Computed values

Task: estimate the revPBE result for the (100) Cu1 Ni1 surface (C2/m) (t_film = 12.1 Å) (remark: doubtful: it includes the strain energy of another functional's geometry).
Answer: specific surface energy 1.69 J/m2